Simulation summary

We ran DD-r2SCANH on FrKI$_2$ (R$\bar{3}$m) (-3% equibiaxial strain in (0001)) and found that its theoretical E$_g$^dir is 6.103 eV. When GdGaAl3 (I4mm) is calculated with HSE03, the net magnetic moment μ is 1.44 μB per atom. When ScAuO$_2$ (P6$_3$/mmc) is calculated with LAK, the directional harmonic mean hole mass ⟨1/m$_h$*⟩⁻¹ is 0.629 m_0. When CdHg3Te4 (I-42m) (at 3 GPa) is calculated with r2SCAN meta-GGA, the ΔV/V is -6.192 %. We ran r2SCAN meta-GGA on CdMnTe$_2$ (Pmm2) (remark: not the ground state) and found that its frequency of the lowest Γ-point optical mode (negative values denote imaginary frequencies) is 26.57 cm⁻¹. We ran PET-OMat-S (machine-learned potential) on ilmenite-type MnNiO$_3$ (R$\bar{3}$) (-3% biaxial (0001) strain at constant perpendicular cell length) and found that its ΔE vs. the undeformed cell is 25.80 meV atom⁻¹ and its average in-plane stress (tensile positive) is -14.86 GPa. We ran r2SCAN+D3(BJ) on NbCdI$_4$ (C2/m) and found that its frequency of the lowest Γ-point optical mode (negative values denote imaginary frequencies) is 47.67 cm⁻¹. When TaN (I4$_1$md) is calculated with PBEsol on HSE06 bands + spin-orbit coupling, the isotropically averaged electron mobility μ$_e$ at 300 K is 587.5 cm2/V·s, the μ$_n$ (⊥ c, T = 300 K) is 593.6 cm2/V·s, the c-axis component of the electron mobility tensor at 300 K is 575.2 cm2/V·s, the average in-plane electron mobility at 300 K (strain plane) is 593.6 cm2/V·s, the 300 K electron mobility, perpendicular to the plane of strain is 575.2 cm2/V·s and the μ$_p$ at 300 K (isotropic average) is 4962 cm2/V·s.